Formula; Symmetry; Functional; Result
WGeSi; P4/nmm; r²SCAN; computed band gap 0.0 eV
Ag3Rh; P-6m2; r²SCAN; lowest optical phonon at the zone centre (negative if imaginary) 48.08 cm⁻¹